* amorphous In-Zn oxide (In:Zn = 2:1), In atom (bonded to 6 O; 2.71 Å from the defect) at interstitial H (charge +1; as a hydroxyl; nearest metals In at 2.7 Å, In at 2.8 Å, Zn at 2.8 Å, In at 2.9 Å and In at 3.1 Å): DFT-r2SCAN (remark: such values missed their lab check, which had only other elements; a learned potential made the glass) C_Q (e²qQ/h) of ¹¹⁵In -256 MHz, electric field gradient asymmetry parameter 0.44